DFT results

| Crystal | Symmetry | Case | Theory | Remark | Result |
|---|---|---|---|---|---|
| NbPd2 | - | (010) film, about 10 Å thick, with Ag for the outermost Pd | HSE12 | - | calculated band gap 0.00 eV |
| HfSeTe | C2/m | neutral interstitial H (H_{i}), calculated in a cell of 36 atoms | r2SCAN | - | density of states within about 0.4 eV of the Fermi level 0.195 states/eV per atom |
| AlCdCuTe3 | Cm | - | PET-OMat-S (machine-learned potential) | - | volume 30.5 Å³/atom |
| Mg3Sr4 | I4/mmm | (110) face, 8.6 Å thick layer | HSE06 | - | calculated band gap 0.00 eV |
| AuF2 | Cmce | Zn replacing Au (Zn_{Au}), 1 of 8 replaced | PBEsol+D3(BJ) | - | density of states within about 0.4 eV of the Fermi level 0.370 states/eV per atom |
| K3InBr4 | I4/mmm | (100) surface, 13.1 Å film | r2SCAN+D3(BJ)-ATM | - | ionization energy 4.67 eV |
| K5H4F | Immm | (100) face, 7.8 Å thick layer | r2SCAN+rVV10 | - | electron affinity 0.53 eV |
| BeLiAs | P63mc | (11-20) face, 9.6 Å thick layer | HISS | - | calculated band gap 1.52 eV |
| Cu2CaSr2 | P4/mbm | - | PBEsol | - | density of states within about 0.4 eV of the Fermi level 0.632 states/eV per atom |
| BiIn2LiS2 | I-4m2 | - | PBEsol | - | volume 26.6 Å³/atom |
| In2CuCo | P4/mmm | neutral In antisite on the Cu site (In_{Cu}), 32-atom supercell, elemental reference states | PBEsol | - | defect formation energy 1.35 eV |
| Zn3Cu3Pt2 | Pmmm | neutral Cu antisite on the Pt site (Cu_{Pt}), 32-atom supercell, elemental reference states | HSE06 | doubtful: it includes the strain energy of another functional's geometry | defect formation energy 1.41 eV |
| PbFrCO3F | P-6m2 | - | LDA | - | mean electron mass 0.50 m_e |
| SrCa2Te3 | Immm | (010) surface, 12.8 Å film | HSE06 | - | calculated smallest direct gap 2.568 eV |
| LiHoSe2 | R-3m | - | PBEsol | - | largest spin moment on one atom 3.787 μB |
| PtCuAl | F-43m | (110) surface, 4.1 Å film | HSE06 | - | work function 4.54 eV |
| Ta3Li3O8N | P1 | widely separated impurity pair | HSE06 | doubtful: the reference from which the result counts may be unsound | interaction energy of the pair (negative for attraction) -0.266 eV |
| BiSc2SbTe6 | P1 | Cd replacing Sc (Cd_{Sc}) (site 2 of 2), 1 of 6 replaced | rVV10 | - | substitution energy 2.78 eV |
| monoclinic wolframite-type WCuO4 | P2/c | (010) face, 5.5 Å thick layer | r2SCAN | not the ground state | ionization energy 7.05 eV |
| ZrTa2N4 | Cmcm | neutral N vacancy (next to 2 Ta and 2 Zr), 42-atom cell, from the pure elements | PET-OMAD-S (machine-learned potential) | - | defect formation energy 3.13 eV |
| Ge2Si5C5Sn2 | R3m | Al substituting for Ge (site 2 of 2), 1 in 6 | r2SCAN | - | density of states within about 0.4 eV of the Fermi level 0.133 states/eV per atom |
| SnTeS | P42mc | - | r2SCAN+D3(BJ)-ATM | - | volume 31.2 Å³/atom |
| ordered Mg0.25Hg0.5Zn0.25S | P3m1 | Cd replacing Hg (Cd_{Hg}) (site 2 of 2), doped with 5.56% cadmium | HSE06 | - | calculated widest gap near the Fermi level 1.425 eV; calculated gap between filled and empty levels 1.425 eV |
| Pt3Al | Pm-3m | (311) surface, 4.7 Å film | r2SCAN | - | density of states within about 0.2 eV of the Fermi level 0.564 states/eV per atom |